the reaction cyclo[CCHCHCHCCHCHCH]* → CHCHCCHCHCHCCH* on Rh(100); RPBE//rev-vdW-DF2; activation barrier from the adsorbed reactant: 0.77 eV
reaction Ru(EtCp)(dmpd)* → Ru(CH3C(CH)CHC(CH2)CH3)(EtCp)* + H* on Ru(10-15) precovered with 11.8 H per nm², 1.69 nm² cell, dmpd: 2,4-dimethylpentadienyl; RPBE//rev-vdW-DF2 (remark: the reactant is unbound in this method, so this means little); activation barrier from the adsorbed reactant: 0.16 eV
the reaction CH* → C* + H* on Ir(100); RPBE//rev-vdW-DF2; activation barrier from the adsorbed reactant: 1.08 eV
the reaction CH3C(CH3)CH3* → CH3C(CH2)CH3* + H* on Al-terminated NiAl(100); rev-vdW-DF2 (remark: this method missed its lab check); activation barrier from the adsorbed reactant: 1.05 eV
surface reaction SiHN(CH3)2_ads → SiN(CH3)2_ads + H_ads on CoSi2(110), Co/Si termination; optB88-vdW//rev-vdW-DF2 (remark: the same calculation in rev-vdW-DF2 missed its lab check); activation barrier from the adsorbed reactant: 0.25 eV
reaction Mo(PhMe)2* → Mo(PhMe)* + PhMe* on Mo(110) precovered with 1.1 PhMe per nm², 1.75 nm² surface supercell; r2SCAN+rVV10//rev-vdW-DF2 (remark: the same calculation in rev-vdW-DF2 missed its lab check on clean surfaces' barriers; the barrier may be far too high, as the path may not begin at the reactant's lowest pose; the path may rise further; only an estimate, as no saddle converged); activation barrier from the adsorbed reactant: 1.14 eV
surface reaction SiH3CH3* → CH3* + SiH3* over Si-terminated tetragonal MoSi2(112) pre-covered by 4.0 adsorbed PF3 per square nanometre, 1.24 nm² surface supercell; r2SCAN+rVV10//rev-vdW-DF2 (remark: the same calculation in rev-vdW-DF2 missed its lab check on clean surfaces' barriers; the surface itself rearranges; the layer rearranges into a lower form than its reference; the layer has a lower arrangement that the search missed; counts from the reactant's rearranged layer; the top may be too high, as its layer is in a higher form than the reactant's; the search may have missed a lower arrangement of the layer; only an estimate, as no saddle converged); activation barrier from the adsorbed reactant: 2.38 eV